DFT results

Compound & Symmetry & Case & measured & Functional & Result \\
\hline
hexagonal diamond silicon & - & - & - & PET-MAD-S 1.6 (machine-learned potential) & softest optical mode frequency at q = 0 (negative if unstable) 120.3 cm-1 \\
tetragonal NiAu2Zn & #119 & - & - & DFT (PBEsol) & softest optical mode frequency at q = 0 (negative if unstable) 113.3 cm-1; phonon resistivity ρph perpendicular to c at T = 300 K 7.682 μΩ-cm; phonon-limited electrical resistivity ρc at 300 K 3.609 μΩ-cm; electron-phonon coupling constant λ 0.167; mean free path of electrons at 300 K 19.12 nm \\
orthorhombic Nb2TaMo3 & #35 & - & - & DFT (PBEsol) & softest optical mode frequency at q = 0 (negative if unstable) 62.95 cm-1; electron-phonon coupling constant λ 0.428; mean free path of electrons at 300 K 9.911 nm \\
rhombohedral TlSnF3 & #148 & - & - & rVV10 & softest optical mode frequency at q = 0 (negative if unstable) 49.46 cm-1 \\
orthorhombic K2CaH3F & #71 & +1% (001) biaxial strain & - & hybrid DFT (HSE06) & softest optical mode frequency at q = 0 (negative if unstable) 58.14 cm-1 \\
NbRuPd & P63/mmc & - & - & DFT (PBEsol) & softest optical mode frequency at q = 0 (negative if unstable) 88.04 cm-1; phonon resistivity ρph perpendicular to c at T = 300 K 37.80 μΩ-cm; phonon-limited electrical resistivity ρc at 300 K 23.25 μΩ-cm; electron-phonon coupling constant λ 0.518; mean free path of electrons at 300 K 4.967 nm \\
AgAuCdGeTe4 & I-4 & - & - & DFT (r2SCAN) & softest optical mode frequency at q = 0 (negative if unstable) 15.16 cm-1 \\
tetragonal Sr10MgCd & #139 & lattice parameters set to Ca10MgCd values & - & DFT (r2SCAN) & softest optical mode frequency at q = 0 (negative if unstable) 41.48 cm-1 \\
cubic V4Co4SiGe3 & #215 & at a pressure of 16 GPa & - & DFT (r2SCAN) & softest optical mode frequency at q = 0 (negative if unstable) 167.8 cm-1 \\
orthorhombic Ta2VSi2Ge & #65 & - & - & hybrid DFT (HSE06) & softest optical mode frequency at q = 0 (negative if unstable) -118.1 cm-1 \\
Ta4Mo & R-3m & +0.75% uniaxial strain along [11-20] & - & SevenNet-l3i5 (machine-learned potential) & softest optical mode frequency at q = 0 (negative if unstable) 93.63 cm-1 \\
HfAg5 & P-62m & - & - & PET-OMAD-S (machine-learned potential) & softest optical mode frequency at q = 0 (negative if unstable) 67.72 cm-1 \\
orthorhombic HfSn2 & #63 & -2.25% biaxial strain parallel to (001), zero out-of-plane strain & - & MACE-MPA-0 (machine-learned potential) & softest optical mode frequency at q = 0 (negative if unstable) 71.77 cm-1 \\
tetragonal CZTS & #121 & - & - & optB88-vdW & softest optical mode frequency at q = 0 (negative if unstable) 53.56 cm-1 \\
tetragonal Cu3Ag & #139 & - & - & EAM (force field) & softest optical mode frequency at q = 0 (negative if unstable) 127.8 cm-1 \\
YInGa2N4 & I-4 & - & - & r2SCAN+D3(BJ)-ATM & softest optical mode frequency at q = 0 (negative if unstable) 154.5 cm-1; direction-averaged optical dielectric constant 6.335; n∞ (orientational average) 2.517 \\
cubic Gd3ScS & #221 & - & - & DFT (r2SCAN) & softest optical mode frequency at q = 0 (negative if unstable) 56.94 cm-1 \\
BaPtAu4 & Cmmm & at 2 GPa & - & DFT (PBEsol) & softest optical mode frequency at q = 0 (negative if unstable) 50.55 cm-1 \\
trigonal In3Ga5Sb8 & #156 & - & - & PET-OMat-S (machine-learned potential) & softest optical mode frequency at q = 0 (negative if unstable) 19.04 cm-1; mean phonon thermal conductivity κph at a temperature of 300 K 6.893 W/mK; phonon thermal conductivity κph in the plane normal to c at 300 K 7.628 W/mK; lattice contribution to the c-axis thermal conductivity at 300 K 5.423 W/mK; mean κ_lat of the monoisotopic crystal at T = 300 K 6.947 W/mK \\
orthorhombic GaAl2BP4 & #38 & - & - & DFT (PBEsol) & softest optical mode frequency at q = 0 (negative if unstable) 77.87 cm-1; mean phonon thermal conductivity κph at a temperature of 300 K 31.19 W/mK; mean κ_lat of the monoisotopic crystal at T = 300 K 32.06 W/mK \\
MoOBr2I2 & C2/m & -0.75% biaxial strain in the (001) plane & - & r2SCAN+rVV10 & softest optical mode frequency at q = 0 (negative if unstable) -48.18 cm-1 \\
tetragonal PtAu4 & #87 & +1.5% (100) biaxial strain & - & EAM (force field) & softest optical mode frequency at q = 0 (negative if unstable) 61.06 cm-1 \\
cubic calcium fluoride & #225 & - & electronic permittivity = 2.044 (fluorite, 200 K), refractive index = 1.43 (typical value); CaF2 (Fm-3m): size of the birefringence = 0.0025 (evaporated film, from columnar microstructure, optic axis normal to film) & DFT (r2SCAN) & softest optical mode frequency at q = 0 (negative if unstable) 262.1 cm-1; direction-averaged optical dielectric constant 2.192; n∞ (orientational average) 1.480; ne − no 0.000 \\
trigonal AgHgBiF6 & #143 & - & - & SevenNet-l3i5 (machine-learned potential) & softest optical mode frequency at q = 0 (negative if unstable) 25.41 cm-1 \\